Mo(CH3)Cl3* fragmentation step giving MoCl3* + CH3* on an Mo(111) slab; rev-vdW-DF2 (remark: this method missed its lab check; only an estimate, as no saddle converged; further bonds break past the saddle); intrinsic activation energy of the surface step, from the adsorbed reactant 0.00 eV
Mn + Pt system (two neutral atoms in free space), lowest electronic state found, positive if the Pt end is positive; scalar-relativistic r2SCAN; permanent dipole moment (PDM) at R = 0.3 Å -1.18 D; permanent dipole moment (PDM) at R = 0.35 Å -0.32 D; permanent dipole moment (PDM) at R = 0.4 Å 1.20 D; permanent dipole moment (PDM) at R = 0.45 Å 1.91 D; permanent dipole moment (PDM) at R = 0.5 Å 2.70 D; permanent dipole moment (PDM) at R = 0.6 Å -0.55 D
BN (space group F-43m), interstitial Na at the intrinsic stacking fault on (111), charge +1; DFT (r2SCAN); Bader charge of Na at the lowest-energy site in the fault 0.76 e; nearest-neighbour distance of Na at the lowest-energy site in the fault 1.826 Å; QTAIM charge of Na at a site remote from the fault 0.75 e; Na nearest-neighbour distance far from the fault plane 1.785 Å
Si(100)-(2×1), with one F on each dimer atom, etch step (*Si)2(*SiF)Si• + COF2(g) → (*Si)2(*SiF)SiF + COF(g) (the dangling bond taking F from COF2), 1.18 nm² cell; r2SCAN+rVV10; new Si–F bond length in the product 1.60 Å